First-principles data

Hf3ZnN (space group Cmcm), element: Hf | r2SCAN, with a core hole | mean EB(Hf 4f7/2) with the core hole included: 14.18 eV | span of 4f7/2 XPS binding energies over all hafnium sites: 0.05 eV